DFT results

[DFT-PBEsol] Li6AsO5Cl in F-43m: electron effective mass m* = 0.55 mₑ
[DFT (r2SCAN)] SnGe4Te5 in Cm, +2.4% biaxial strain in the (001) plane, other dimensions held (remark: doubtful): electron effective mass m* = 0.23 mₑ